First-principles data

Crystal; Symmetry; Method; Theoretical E_gap [eV]
antiperovskite Ca3OSn; Pm-3m, No. 221; r²SCAN; 0.2